Simulation summary

## 4H-SiC (P63mc), Al on Si's site next to Cl on C's site, 4H polytype, charge -1, spin 1/2, on the hexagonal site of C and the quasi-cubic site of Si, about C1 symmetry, nucleus: Si with 4 C at 1.88 to 1.90 Å and 1 Si at 2.63 Å, 2.63 Å from the atom with the most spin
HSE06 hybrid DFT results
remark: the isotropic part lacks core polarization
A_iso(²⁹Si): -14.2 MHz
silicon-29 dipolar hyperfine coupling constant (A∥ − A_iso)/2: -1.31 MHz

## Si, (Al_Si + Se_Si) complex, charge 0, spin 1/2, about C3v symmetry, nucleus: Si with 4 Si at 2.35 to 2.36 Å, 5.83 Å from the atom with the most spin, mean of 3 alike
PBEsol on HSE06 geometries results
remark: probably depends on the cell's size; the isotropic part lacks core polarization
A_iso(²⁹Si): -18.1 MHz
silicon-29 dipolar hyperfine coupling constant (A∥ − A_iso)/2: -0.26 MHz

## beta-Si3N4, (Al_Si + B_Si) complex, charge -1, spin 1/2, about Cs symmetry, nucleus: Si with 4 N at 1.73 to 1.76 Å, 3.22 Å from the atom with the most spin, mean of 2 alike
HSE06 hybrid DFT results
remark: the isotropic part lacks core polarization
A_iso(²⁹Si): 3.66 MHz
silicon-29 dipolar hyperfine coupling constant (A∥ − A_iso)/2: -0.59 MHz